DFT results

monoclinic ordered Hf₀.₅Ti₀.₅GeSi (C2, No. 5), (100) face, 4.4 Å film
functional: DFT-PBE
average distance from each atom to its closest neighbor: 2.555 angstrom
height difference between the highest and lowest nuclei in the film: 3.031 angstrom
minimum nearest-neighbour distance: 2.502 angstrom

monoclinic NbMo₅ (P2/m, No. 10), (100) face, 5.5 Å film
functional: DFT-PBE
average distance from each atom to its closest neighbor: 2.532 angstrom
height difference between the highest and lowest nuclei in the film: 4.001 angstrom
minimum nearest-neighbour distance: 2.488 angstrom